DFT results

orthorhombic MnRhPtGa (#47) by r2SCAN => DOS at the Fermi level (SOC included) 0.29 per eV per atom
tetragonal Sc2MgRh3 (#123) by r2SCAN => 400–700 nm absorption cross section per volume of a sphere in water in the small-particle limit 23 μm²/μm³, 700–1350 nm absorption cross section per volume of a sphere in water in the small-particle limit 5.1 μm²/μm³